{"compound": "tetragonal SnInCuTe₄", "space_group": "I4̄, No. 82", "method": "r2SCAN with spin-orbit coupling", "Rashba coefficient of the valence edge in r2SCAN [eV Å]": 0.48, "valley splitting of the valence edge in r2SCAN [meV]": 0.000}